Computed values

## gas-phase reaction WH6 + NH3 → WH5(NH2) + H2
ωB97M-V//PBE0-D3(BJ) results
remark: not checked against measurements; the reactants first form a complex; the barrier from the reactants' complex may be much higher
one-step activation enthalpy at 298 K relative to the separated reactants: -4.4 kJ/mol
Gibbs free energy of activation at 298 K and 1 bar (one step, relative to separated reactants): 37 kJ/mol
Gibbs free energy of activation at 500 K and 1 bar (one step, relative to separated reactants): 65 kJ/mol
Gibbs free energy of activation at 700 K and 1 bar (one step, relative to separated reactants): 92 kJ/mol

## fcc Au Σ7 (321)[-111] symmetrical tilt boundary containing Sn, area per solute atom of 0.95 nm²
GGA-PBEsol results
remark: only its sign in r2SCAN was checked against measurements
ΔW_sep per solute atom (Rice-Wang), as-cleaved solute site, negative for embrittlement: -0.37 eV

## monoclinic ZrO2 (P21/c), (H_i + Al_Zr) complex, charge -2, atom: Zr with 1 H at 1.96 Å and 7 O at 2.10 to 2.34 Å, 2.0 Å from the defect
HSE06 ΔSCF on r²SCAN geometries results
remark: such values missed their lab check, which had only other elements
Zr 3d core-level shift (CLS) referenced to the ideal bulk crystal: -0.79 eV

## am-InGaZnO4, In atom (bonded to 5 O at 2.04 to 2.29 Å), melt-quench model no. 1, without defects
r²SCAN results
remark: such values missed their lab check, which had only other elements; a learned potential made the glass
indium-115 quadrupolar coupling C_Q: 272 MHz
quadrupolar asymmetry: 0.85

## gaseous N2H4
PBE0-D3(BJ) results
μ: 1.91 D
orbital energy of the HOMO, ε_HOMO: -7.24 eV
calculated E_LUMO − E_HOMO: 6.95 eV
zero-point energy (ZPE): 141.3 kJ/mol
absolute entropy at 298 K and standard pressure: 236 J/(mol K)

## CH3I-adsorbed α-cristobalite SiO2 (101) surface, 4.9 single silanol groups/nm², molecular adsorbate, areal density 0.61 nm⁻²
r²SCAN+rVV10 results
closest H···I hydrogen-bonding contact, surface O-H as donor: 2.73 Å
largest adsorption-induced change in I-C bond length: 0.006 Å
largest adsorption-induced change in C-H bond length: 0.002 Å

## amorphous gallium-zinc oxide (1:5 Ga:Zn), H atom (neighbours Zn at 1.66 Å (which has 3 O), Zn at 1.72 Å (3 O); nearest O at 2.69 and 2.71 Å) at an O vacancy holding one H (charge 0; as H on metal; the missing O was bonded to 5 Zn; nearest metals Zn at 2.0 Å, Zn at 2.2 Å, Zn at 2.2 Å, Zn at 2.4 Å and Zn at 2.4 Å)
HSE06 on r²SCAN geometries results
remark: not checked against measurements; a learned potential made the glass; it may ionize in a larger cell; this form is never the stable one in HSE06
¹H a_iso: 41.7 MHz
smallest-magnitude eigenvalue of the ¹H hyperfine matrix: 38.1 MHz
principal value of A(¹H) with the second-largest magnitude: 38.6 MHz
¹H A-tensor principal value (largest by absolute value): 48.5 MHz

## Pt_3 on TiN(111):NH, with NH in all sites of the next N layer, unreacted with the surface
GGA-PBEsol results
remark: the same calculation in r2SCAN+rVV10 missed its lab check; rests on an intact structure that is metastable against reacting with the surface; an idealized termination
energy of the heaped or upright form less the flat-lying form: -1.06 eV

## the reaction AlH(CH3)2* → AlH(CH3)* + CH3* on Al-terminated θ-CuAl2(001) precovered with 21.9 Cu per nm², 1.46 nm² cell
optB88-vdW//rev-vdW-DF2 results
remark: the same calculation in rev-vdW-DF2 missed its lab check on clean surfaces' barriers; the layer has a lower arrangement that the search missed; the surface itself rearranges; counts from the reactant's rearranged layer; the top may be too high, as its layer is in a higher form than the reactant's; the layer is metastable; the top lies below the separated reactants or products
transition-state level on the energy profile, with the gas-phase reactant as zero: -1.55 eV
transition-state destabilisation relative to the clean surface, both energies referenced to the gas (positive = less stable): -0.20 eV

## clean (0001) surface of ruthenium, C atom (in CO; bonded to O, and to Ru of the surface) of the adsorbed product of the step Ni(CO)4 → Ni(CO)3* + CO*, 0.99 nm⁻² coverage
PBEsol ΔSCF on r²SCAN+rVV10 geometries results
remark: not checked against measurements; the product may have lower forms
C 1s core-electron binding energy shift (ΔCEBE) from the C with bonded neighbours O and Ni in Ni(CO)4 vapour, once the pre-adsorption work function is added to the surface value: -3.21 eV

## HfO2, polar orthorhombic phase (Pca21), (011) film, +2% biaxial strain, single domain, axis 1 = long axis, axis 3 ∥ P (fluorite reference)
r²SCAN+rVV10 results
remark: not checked against measurements
effective thin-film piezoelectric coefficient d33,f (substrate-clamped, along the surface normal): -2.53 pm/V

## bare tungsten(110), triethylaluminium adsorbed on a full inhibitor layer of (dimethylamino)trimethylsilane (bound by SiMe3(NMe2) → SiC5H14N* + ½ H2; 2.0 per nm²), less one molecule per cell,, cell footprint 1.48 nm²
r²SCAN+rVV10 results
shortest distance from the molecule's C to the surface's W: 2.43 Å
shortest distance from the molecule's Al to the surface's W: 2.70 Å
z-position of the precursor Al relative to the top heavy atom of the undisturbed layer: -2.6 Å
net Bader charge on the adsorbed molecule: -0.16 e